| Crystal | Space group | System | Theory | Remark | Result |
|---|---|---|---|---|---|
| tetragonal ThRuSi3 (100) | I4mm, No. 107 | 8.4 Å thick film | DFT-PBEsol | - | calculated band gap 0.00 eV |
| hexagonal Ta3W2N5 | P-6m2, No. 187 | neutral vacancy on the N sublattice (site 3 of 3), supercell size: 40 atoms | DFT (r2SCAN) | - | average DOS within approximately ±0.4 eV of the Fermi level 0.376 states/eV per atom |
| orthorhombic Mo4Fe3 | Cmmm, No. 65 | neutral vacancy on the Mo sublattice (15-fold site), 42-site supercell, μ_Fe at the Fe-rich limit | DFT-PBEsol | doubtful | ΔEf 3.57 eV |
| tetragonal NaTlO2 (101) | I4_1/amd, No. 141 | 8.5 Å thick film | DFT-PBEsol | - | VBM depth below vacuum 4.76 eV |